r2SCAN meta-GGA run on Ce(CN₂)F [#63] finished: mean atoms-in-molecules (AIM) basin volume for Ce = 17.3 Å³, mean atoms-in-molecules (AIM) basin volume for C = 5.4 Å³, mean atoms-in-molecules (AIM) basin volume for N = 14.3 Å³, mean atoms-in-molecules (AIM) basin volume for F = 13.3 Å³
r2SCAN meta-GGA run on FeCo₅In₄ [#123] finished: average Fe Bader charge = 0.31 e, average Co Bader charge = -0.28 e, average In Bader charge = 0.28 e